{"formula": "baddeleyite-type hafnium oxide", "case": "Al-on-Hf substitution complexed with a N-on-O substitution (Al_Hf–N_O), charge -1, spin 1/2, on the O site with 3 Hf at a mean 2.08 Å, about C1 symmetry, nucleus: O with 3 Hf at 2.03 to 2.14 Å, 2.95 Å from the atom with the most spin", "xc": "r²SCAN on HSE06 geometries", "remark": "this charge is never the stable one", "¹⁷O C_Q [MHz]": -0.57, "Voronoi atomic spin population ρ [electrons]": 0.024}
{"formula": "α-quartz silica", "sg": "P3₂21", "case": "C-on-Si substitution complexed with a Si-site vacancy (C_Si–V_Si), charge -3, spin 1/2, about C1 symmetry, nucleus: O with 2 Si at 1.59 to 1.64 Å, 4.84 Å from the atom with the most spin", "xc": "r²SCAN on HSE06 geometries", "remark": "HSE06, which gave the structure, may spread the hole too far", "¹⁷O C_Q [MHz]": -5.24, "Voronoi atomic spin population ρ [electrons]": 0.018}